Computed values

According to r2SCAN+rVV10, K3Ac2NpTe6 [C2/m] has a calculated bandgap energy of 1.53 eV.

At the HSE level, Pu2OCl3 [C2/m] shows a calculated bandgap energy of 0.13 eV.

At the HSE level, Rb4SiO4 [P-1] shows a calculated bandgap energy of 4.18 eV.

According to HSE, TlNi2SbO6 [R3] has a calculated bandgap energy of 1.93 eV.

According to r2SCAN+rVV10, C6H16Cl2GeP2 [C2/c] has a calculated bandgap energy of 3.99 eV.

According to HSE, Na2CoGeO4 [Pmn2_1] has a calculated bandgap energy of 3.20 eV.

At the r²SCAN level, V6W5Mn [Immm] shows a calculated bandgap energy of 0.00 eV.

According to HSE, Rb5AgBi2 [R-3m] has a calculated bandgap energy of 0.76 eV.

According to HSE, Cs5AgF [C2/c] has a calculated bandgap energy of 0.00 eV.

At the HSE level, Ge4SiSe6 [Cc] shows a calculated bandgap energy of 1.69 eV.

At the HSE level, Sc2WC3 [Pbam] shows a calculated bandgap energy of 0.00 eV.

According to HSE, KBa2TeO6 [P2_1/c] has a calculated bandgap energy of 0.65 eV.